Simulation summary

BaI₃ (P1̄)
functional: r2SCAN+rVV10
energy of formation: -1.50 eV per atom

CoLa₆Pd₃ (P2₁/c)
functional: r²SCAN
energy of formation: -0.47 eV per atom